Compound & Symmetry & System & measured & Functional & Remark & Result \\
\hline
Sr$_{2}$BiSbO$_{2}$S$_{3}$ & Cm & - & - & BLYP & - & conduction-band effective mass 0.39 mₑ \\
ZrTe$_{5}$ & Cmcm & Sn$_{\mathrm{Zr}}$ defect, site fraction 1/6 & - & MACE-MPA-0+D3(BJ) (machine-learned potential) & - & substitution energy E$_{sub}$ 3.5 eV \\
Pt$_{2}$AuZn$_{7}$ & P3m1 & Co$_{\mathrm{Pt}}$ defect (8-fold site), site fraction 1/6 & - & hybrid DFT (HSE06) & - & average DOS within approximately ±0.4 eV of the Fermi level 0.288 states/eV per atom \\
OsCl$_{4}$ & Cmmm & vanadium incorporated on the osmium sublattice, site fraction 1/6 & - & rVV10 & - & substitution energy E$_{sub}$ -3.5 eV \\
Sn$_{2}$ZnO$_{3}$ & Pmn2$_{1}$ & two-dimensional structure, 2-layer slab & - & DFT (r2SCAN) & - & electron affinity χ 3.2 eV \\
Cu$_{2}$In$_{2}$Sb & C2/m & (100)-oriented surface, 8.6 Å thin film & - & DFT (r2SCAN) & - & average DOS within approximately ±0.2 eV of the Fermi level 0.491 states/eV per atom \\
CrPd$_{4}$Au$_{4}$ & I4/mmm & (100)-oriented surface, 8.4 Å thin film & - & DFT (r2SCAN) & not the ground state & γ$_{surf}$ 1.6 J m⁻² \\
RbKNa$_{2}$Se$_{2}$ & P4mm & - & - & DFT (PBEsol) & - & conduction-band effective mass 0.24 mₑ \\
Ti3Mo2Al & P4/mmm & - & - & PET-OMat-S (machine-learned potential) & - & C$_{11}$ 194.3 GPa; C$_{12}$ 122.1 GPa; C$_{13}$ 102.4 GPa; C$_{33}$ 187.8 GPa; C$_{44}$ -0.82 GPa \\
Fe$_{5}$Co$_{3}$B$_{8}$ & Pm & neutral V$_{\mathrm{Co}}$ defect (site 2 of 3), periodic cell with 32 atoms & - & r2SCAN+rVV10 & - & average DOS within approximately ±0.4 eV of the Fermi level 0.500 states/eV per atom; DOS spin polarization near E$_{F}$ -24.35 %; cell spin magnetic moment 16.3 μ_B; highest spin moment of any atom 2.073 μ_B \\
SrMg$_{2}$Rh & R3m & neutral Mg$_{\mathrm{Rh}}$ defect, periodic cell with 32 atoms & - & hybrid DFT (HSE06) & - & average DOS within approximately ±0.4 eV of the Fermi level 0.456 states/eV per atom \\
CdSiPAs & Cc & (010)-oriented surface, 12.2 Å thin film & - & DFT (PBEsol) & - & VBM depth below vacuum 5.3 eV \\
Ga$_{2}$AlAs$_{2}$Sb & Pm & neutral V$_{\mathrm{As}}$ defect (site 4 of 4), pure-element reservoirs, 24-atom supercell & - & PET-OMat-S (machine-learned potential) & - & formation energy 3.2 eV \\
Ag2BeSe4Si & I-4 & substitutional Zn impurity at the Ag site (ZnAg) (site 1 of 2), substituted fraction x = 1/10 & - & DFT (r2SCAN) & - & substitution energy E$_{sub}$ 1.0 eV \\
Y$_{4}$AgZn & P4/mmm & (101)-oriented surface, 10.2 Å thin film & - & HISS & doubtful: it includes the strain energy of another functional's geometry & γ$_{surf}$ 1.4 J m⁻² \\
Ba$_{2}$Cu$_{2}$PSb & Amm2 & - & - & DFT (PBEsol) & - & unit-cell edge length a 9.342 angstrom; unit-cell parameter b 4.350 angstrom; c-axis lattice parameter 7.541 angstrom; theoretical density 6.009 g/cm3; mean nearest-neighbour (NN) spacing 2.785 angstrom; average bond length from Sb to its 3 closest atoms 2.513 angstrom \\
BaAg$_{2}$Al & R-3m & - & - & hybrid DFT (HSE06) & - & theoretical bandgap energy 0.0 eV \\
wolframite-type GaTaO$_{4}$ & P2/c & (001)-oriented surface, 12.4 Å thin film & - & DFT (LDA) & - & VBM depth below vacuum 7.0 eV \\
CdZn$_{2}$S$_{2}$Te & P3m1 & (11-20)-oriented surface, 4.1 Å thin film & - & hybrid DFT (HSE06) & - & γ$_{surf}$ 0.2 J m⁻² \\
Na2ZnSn2S6 & Fdd2 & Li substituting for Na, 1 in 8 & undoped Na2ZnSn2S6 (orthorhombic, Fdd2): band gap = 2.71 eV & r2SCAN+rVV10 & - & theoretical widest band gap in the vicinity of the Fermi level 2.191 eV; theoretical HOMO-LUMO gap 2.191 eV \\
Mg$_{2}$SSe & Pmmn & (100)-oriented surface, 5.6 Å thin film & - & TPSS & - & electron affinity χ 3.9 eV \\
Mn$_{5}$Ni & P-62m & Al$_{\mathrm{Ni}}$ defect, doped with 25% aluminum & - & r2SCAN+rVV10 & - & average DOS within approximately ±0.4 eV of the Fermi level 1.143 states/eV per atom \\
WTiSi3C5 & P3m1 & neutral C vacancy (next to 3 Si and 1 W), 40-atom cell, from the pure elements & - & r2SCAN+SOC & doubtful: it includes the strain energy of another functional's geometry & formation energy 1.9 eV \\
Zr$_{3}$Ir$_{4}$ & R-3 & - & - & DFT (PBEsol) & - & average DOS within approximately ±0.4 eV of the Fermi level 0.598 states/eV per atom \\